Computed values

When silver substituting for silicon in orthorhombic titanium disilicide (Cmcm) (lowest of the nonequivalent sites, elemental-reference or zero-vacancy-energy bounds for the rich limits, equilibrium with other compounds disregarded) is calculated with RPBE on r²SCAN geometries (remark: not checked against measurements), the solution energy (Ti-rich, Ag from bulk Ag) is 0.12 eV and the solution energy (Si-rich, Ag from bulk Ag) is 0.81 eV.
We ran TASK on r²SCAN geometries on antimony-doped Zn2SnO4 (P4122) with Sb substituting on 6.25% of Sn sites (7.7×10²⁰ cm⁻³) (neutral dopants in a periodic supercell, undoped r2SCAN lattice parameters, without SOC) (remark: not checked against measurements) and found that its Fermi level above the conduction band edge (undoped host with as many electrons in jellium) is 0.893 eV.
We ran one-shot HSE06 on r²SCAN+rVV10 orbitals and geometries on a free-standing (001) slab of antipolar orthorhombic (Pbca) ZrO2 with 6 cation layers (orientation indexed to a 10.1 × 5.3 × 5.1 Å cell, clean slab, 1 substitutional Ge at Zr sites in each 53 Å² lateral cell, dopants one cation layer below the surface) (remark: the same calculation in r2SCAN+rVV10 missed its lab check) and found that its segregation energy from the film's middle (negative if favorable) is -0.865 eV per Ge.
When H interface diffusion at the Mo(110) ∥ Ru(0001) CSL interface (15:16 coincidence cell, rotation angle 24.7°, Ru strained by 3% and 0.9%) is calculated with r2SCAN (remark: this method missed its lab check; an idealized interface), the migration barrier of the interstitial H (along [-111]) is 0.48 eV and the migration barrier of the interstitial H (along [1-12]) is 0.48 eV.
We ran HSE06 ΔSCF on r²SCAN geometries on the complex formed by fluorine substituting for carbon and germanium substituting for silicon in 4H-silicon carbide (P63mc) (4H polytype, charge +3, on the C site with 4 Si at 1.88 to 1.90 Å and the Si site with 4 C at 1.89 to 1.90 Å, atom: F with 3 Si at 1.86 to 2.29 Å and 1 Ge at 2.36 Å, part of the defect) (remark: such values missed their lab check, which had only other elements) and found that its core-level F 1s binding-energy shift (relative to F on C's site at charge +1) is 0.89 eV.
We ran r²SCAN on r²SCAN+rVV10 geometries on an O atom (in C4H10O2Sb; bonded to C and Sb; accepting an H bond from O) of the adsorbed product of the step O-H* + Sb(OEt)3 → O-Sb(OEt)2* + EtOH on α-cristobalite SiO2(101) with 4.9 Q³ silanols/nm² (adsorbate coverage of 0.61 per nm²) (remark: the product may have lower forms; less sure, as electrons probably drifted into a level that the hole pulls down) and found that its Bader charge of O (with the core hole, counting its charge) is -0.71 e and its adsorbate's gain of Bader electrons with the core hole (which overstates the charge transfer) is 0.14.
When a ferroelectric o-phase (Pca21) ZrO2 (111) layer between two grounded Ru (0001) contacts (6 cation planes thick, hcp Ru strained to fit the film, abrupt single-domain model, polarization counted from cubic fluorite, polarized from bottom to top, with one O vacancy just under cation plane 6 from the bottom (by its place in the cubic fluorite), on a site that is threefold in the bulk, one per 46 Å², neutral cell, planes counted from the interface that the polarization points away from) is calculated with r²SCAN+rVV10 (remark: not checked against measurements), the defect-induced band shift relative to the Fermi level in cation plane 1 is -0.07 eV, the defect-induced band shift relative to the Fermi level in cation plane 2 is -0.20 eV, the defect-induced band shift relative to the Fermi level in cation plane 3 is -0.33 eV, the defect-induced band shift relative to the Fermi level in cation plane 4 is -0.41 eV, the defect-induced band shift relative to the Fermi level in cation plane 5 is -0.50 eV and the defect-induced band shift relative to the Fermi level in cation plane 6 is 0.09 eV.
We ran r²SCAN+SOC + a Boltzmann size-effect model on Nb3B4 (Immm) (averaged over orientations, single crystal with fully diffuse surfaces) (remark: not checked against measurements; its bulk resistivity comes from a calculation that missed its lab check) and found that its square-wire resistivity at 295 K (5 nm wide) is 31.0 μΩ cm, its square-wire resistivity at 295 K (10 nm wide) is 20.4 μΩ cm, its square-wire resistivity at 295 K (20 nm wide) is 15.0 μΩ cm and its square-wire resistivity at 295 K (50 nm wide) is 11.9 μΩ cm.
When the complex formed by lithium substituting for gallium and a vacant oxygen site in β-gallium oxide (C2/m) (charge -1, spin 1/2, on the O site with 3 Ga at a mean 1.91 Å and the Ga site with 6 O at a mean 2.00 Å, about C1 symmetry, nucleus: O with 3 Ga at 1.85 to 1.91 Å, 3.45 Å from the atom with the most spin) is calculated with r²SCAN on HSE06 geometries (remark: this charge is never the stable one), the quadrupole coupling eQVzz/h of ¹⁷O is 6.76 MHz and the net spin on the atom (in its Voronoi cell) is 0.019 electrons.
We ran r²SCAN on r²SCAN+rVV10 geometries on the adsorbed product of the step O-Sn(NMe2)3* + H2O → O-Sn(NMe2)2(OH)* + HNMe2 (earlier: Sn(NMe2)4 binds at O-H and loses NMe2 as HNMe2) on non-crystalline InGaZnO4 carrying 6.9 OH per nm² of surface (adsorbate coverage of 0.86 per nm²) (remark: one small patch, and a learned potential made the glass; the surface is metastable, as it has a lower form; the product may have lower forms) and found that its shift of the vacuum level by the adsorbate (relative to the adsorbate-free surface) is 0.32 eV.
When the recoil ejection of GeCl2 from the surface of initially bare Ge(100), with buckled dimers (p(2×2)), then modified (added Cl: 12.5 per nm²) (kick along the outward normal to the group GeCl2 as a whole, which has 2 Ge-Ge bonds to the surface and whose Ge lies 1.46 Å below the highest atom, 1.28 nm² cell at 0 K, one trajectory after a recoil of 3.313 eV) is calculated with r²SCAN molecular dynamics, the greatest force pulling the GeCl2 back is 2.03 eV/Å, the rise of the GeCl2 at the greatest force is 0.820 Å, the angle of its flight from the normal (as the GeCl2 comes clear) is 47 degrees, the kinetic energy of its lateral motion (as the GeCl2 comes clear) is 0.15 eV, the kinetic energy of its rotation and vibration (as the GeCl2 comes clear) is 0.06 eV and the kinetic energy of the slab (as the GeCl2 comes clear) is 0.42 eV.
When an N atom (in C6H18N3Sn; bonded to 2 C and Sn, and to Hf of the surface) of the adsorbed product of the step O-H* + Sn(NMe2)4 → O-Sn(NMe2)3* + HNMe2 on hydroxylated (-111) facet of m-HfO2 bearing 2.3 terminal and 2.3 bridging OH groups plus 2.3 adsorbed H2O per nm² (adsorbate coverage of 0.76 per nm²) is calculated with HSE06 ΔSCF on r²SCAN+rVV10 geometries (remark: its lab check passed, but had no case like this; the product may have lower forms), the core-level N 1s binding energy (from the vacuum level of the adsorbate-free surface, calibrated to one measured line) is 403.11 eV.